Calculated properties

crystal & case & method & remark & thermochemical threshold at 0 K [eV] \\
\hline
electron-impact cracking of SiFCl gas to SiCl⁺ + F + 2e⁻ & - & B2GP-PLYP-D3(BJ)//ωB97X-D3(BJ) & not checked against measurements & 13.55 \\
gas-phase dissociative ionization e⁻ + Fe(CO)3(NCMe) → Fe(CO)3 + MeCN⁺ + 2 e⁻ & NCMe: acetonitrile & B2GP-PLYP-D3(BJ)//ωB97X-D3(BJ) & not checked against measurements; spin-contaminated & 12.96 \\
electron-induced fragmentation of gas-phase PdS into S⁺, a neutral palladium atom and 2 outgoing electrons & - & r2SCAN-D4//ωB97X-D3(BJ) & not checked against measurements & 13.70 \\
gas-phase dissociative ionization e⁻ + Ru(MeCp)(NH2) → Ru(NH2) + MeCp⁺ + 2 e⁻ & - & B2GP-PLYP-D3(BJ)//ωB97X-D3(BJ) & not checked against measurements; a ground state's spin is unsure & 12.72 \\
gas-phase dissociative ionization e⁻ + Zn(EtCp)2 → Zn(EtCp)⁺ + EtCp + 2 e⁻ & - & B2GP-PLYP-D3(BJ)//ωB97X-D3(BJ) & not checked against measurements & 9.96 \\
reaction GeH(OH)2(g) + e⁻ → Ge(OH)2⁺(g) + H⁻(g) + e⁻ & - & PBE0-D3(BJ)//ωB97X-D3(BJ) & not checked against measurements & 10.10 \\
gas-phase EI fragmentation pathway BFBr + e⁻ → BF + Br⁺ + 2e⁻ & - & ωB97M-V//ωB97X-D3(BJ) & not checked against measurements & 13.61 \\
gas-phase dissociative ionization e⁻ + dmbd → CH3C(CH2)C(CH)CH3⁺ (rearranged) + H + 2 e⁻ & parent molecule: 2,3-dimethyl-1,3-butadiene & PBE0-D3(BJ)//ωB97X-D3(BJ) & - & 10.65 \\
gas-phase ion-pair formation e⁻ + c-Si6H12 → H11Si6⁺ (SMILES [SiH]1[SiH2][SiH2][SiH2][SiH2][SiH2]1) + H⁻ + e⁻ & parent molecule: cyclohexasilane & r2SCAN-D4//ωB97X-D3(BJ) & not checked against measurements & 9.35 \\
gas-phase dissociative ionization e⁻ + WMe6 → WMe5 + CH3⁺ + 2 e⁻ & - & ωB97M-V//ωB97X-D3(BJ) & not checked against measurements & 11.24 \\
gas-phase electron-impact dissociative ionization LuF + e⁻ → Lu⁺ + F + 2e⁻ & - & ωB97M-V//ωB97X-D3(BJ) & not checked against measurements & 12.61 \\
the gas-phase dissociative ionization e⁻ + Nb(NtBu)Cl2 → NbCl2 + NtBu⁺ (rearranged) + 2 e⁻ & - & r2SCAN-D4//ωB97X-D3(BJ) & not checked against measurements & 11.19 \\
gas-phase dissociative ionization e⁻ + BH3(NHMe2) → BH2(NHMe2) + H⁺ + 2 e⁻ & - & ωB97M-V//ωB97X-D3(BJ) & not checked against measurements & 17.82 \\
the gas-phase dissociative ionization e⁻ + InMe(nPr) → InMe + nPr⁺ (rearranged) + 2 e⁻ & - & ωB97M-V//ωB97X-D3(BJ) & not checked against measurements & 8.02 \\
gas-phase ion-pair formation e⁻ + TeCl(NEtMe) → TeCl⁻ + NEtMe⁺ (rearranged) + e⁻ & - & B2GP-PLYP-D3(BJ)//ωB97X-D3(BJ) & not checked against measurements & 4.90 \\
the gas-phase dissociative ionization e⁻ + ZrCl3I → ZrCl2I + Cl⁺ + 2 e⁻ & - & ωB97M-V//ωB97X-D3(BJ) & not checked against measurements & 17.82 \\
gas-phase dissociative electron attachment e⁻ + Mo(NtBu)Me → MoMe⁻ + NtBu & - & r2SCAN-D4//ωB97X-D3(BJ) & not checked against measurements & 3.69 \\
gas-phase ion-pair formation e⁻ + triaz → (CH3)2CHNN⁻ (as loosely held pieces) + NiPr⁺ (rearranged) + e⁻ & parent molecule: the neutral radical of the 1,3-diisopropyltriazenido ligand & r2SCAN-D4//ωB97X-D3(BJ) & not checked against measurements & 7.55 \\
gas-phase ion-pair formation e⁻ + Ge(OEt) → Ge⁻ + OEt⁺ (rearranged) + e⁻ & - & B2GP-PLYP-D3(BJ)//ωB97X-D3(BJ) & not checked against measurements & 8.88 \\
dissociative ionization of gaseous HfCl3(OSiH3) by electron impact to give HfCl3, rearranged SiH3O⁺ and 2 outgoing electrons & - & CCSD(T)//ωB97X-D3(BJ) & not checked against measurements & 12.33 \\
gas-phase ion-pair formation e⁻ + SeCl(SMe) → SeCl⁻ + SMe⁺ + e⁻ & - & r2SCAN-D4//ωB97X-D3(BJ) & not checked against measurements & 9.20 \\
gas-phase dissociative ionization e⁻ + Ru(Me-amd)(CO) → Ru(Me-amd)⁺ + CO + 2 e⁻ & Me-amd: N,N'-dimethylacetamidinato & PBE0-D3(BJ)//ωB97X-D3(BJ) & not checked against measurements & 8.41 \\
the gas-phase dissociative electron attachment e⁻ + TiF4(C2H4) → TiF4⁻ + C2H4 & - & B2GP-PLYP-D3(BJ)//ωB97X-D3(BJ) & not checked against measurements & -1.47 \\
gas-phase ion-pair formation e⁻ + GaMe3 → GaMe2⁺ + CH3⁻ + e⁻ & - & CCSD(T)//ωB97X-D3(BJ) & not checked against measurements & 9.17 \\
dissociative electron attachment to gas-phase NiBr2 yielding Br⁻ and NiBr & - & r2SCAN-D4//ωB97X-D3(BJ) & not checked against measurements & 0.39 \\
gas-phase dissociative ionization e⁻ + SnH2(OMe2) → SnH(OMe2) + H⁺ + 2 e⁻ & - & CCSD(T)//ωB97X-D3(BJ) & not checked against measurements & 16.36 \\
the gas-phase dissociative ionization e⁻ + ZrCl2Br2 → ZrClBr2 + Cl⁺ + 2 e⁻ & - & PBE0-D3(BJ)//ωB97X-D3(BJ) & not checked against measurements & 17.83 \\
gas-phase dissociative electron attachment e⁻ + MoO2(NMe2)2 → MoO(NMe2)2 + O⁻ & - & PBE0-D3(BJ)//ωB97X-D3(BJ) & not checked against measurements & 5.30 \\
fragmentation of gaseous Rh(CO)(NO) into Rh(CO) and NO⁻ upon electron capture & - & B2GP-PLYP-D3(BJ)//ωB97X-D3(BJ) & not checked against measurements & 2.72 \\
gas-phase EI fragmentation pathway NbOF + e⁻ → NbO + F⁺ + 2e⁻ & - & r2SCAN-D4//ωB97X-D3(BJ) & not checked against measurements & 23.37 \\
gas-phase dissociative electron attachment e⁻ + Mo(EtCp)2H → Mo(EtCp)2⁻ + H & - & r2SCAN-D4//ωB97X-D3(BJ) & not checked against measurements & 2.14 \\
gas-phase dissociative electron attachment e⁻ + Ru(cod)(CO)3 → Ru(cod)(CO)2⁻ + CO & cod: 1,5-cyclooctadiene & PBE0-D3(BJ)//ωB97X-D3(BJ) & not checked against measurements & 0.37 \\